band alignment (HSE06, as a correction to r2SCAN) predicts that the (10-14) surface of CaHfN2 (R-3m) (against: water) has a HSE06 driving force for photocatalytic H₂ evolution at pH 7 of 1.67 eV, a band-edge overpotential for oxygen evolution χ(O₂) at pH 7 (HSE06) of -1.44 eV and a lower of the HSE06 driving forces for hydrogen and oxygen evolution at pH 7 of -1.44 eV.
r2SCAN+rVV10 predicts that NaNiHF2 (P4/mmm) has a volumetric mass density of 3.82 g cm⁻³ and a cohesion energy of 3.76 eV atom⁻¹.
r2SCAN+U gives CsMnVO₄ (F4̄3m) a largest atom-resolved magnetic moment of 3.95 μ_B, a spontaneous magnetization of 0.00 T and an energy by which FM order is favored over the best competing order of -6 meV per magnetic atom.
r2SCAN+U predicts that MnScO₃ (P6₃/mmc) has a cell volume per atom of 11.1 A^3/atom.
DFT (r2SCAN) predicts that LiSrAs (P6̄m2) has a volumetric mass density of 3.93 g cm⁻³, a formation energy with respect to competing phases of 30 meV per atom and a cohesion energy of 3.26 eV atom⁻¹.
DFT (PBE) predicts that Ca₆LaCu₃ (P6₃mc) has a volumetric mass density of 3.06 g cm⁻³, a formation energy with respect to competing phases of 45 meV per atom, a cohesion energy of 2.68 eV atom⁻¹ and an electronic density of states at the Fermi level N(E_F) of 0.95 per eV per atom.
DFT (PBE) gives YPd₂Al₃ (P6/mmm) a volumetric mass density of 5.97 g cm⁻³, a formation energy with respect to competing phases of -22 meV per atom, a cohesion energy of 4.51 eV atom⁻¹ and an electronic density of states at the Fermi level N(E_F) of 0.41 per eV per atom.
DFT (PBE) gives Ca₂Sc₃Ge₂Si₃ (Cmcm) a cell volume per atom of 20.6 A^3/atom.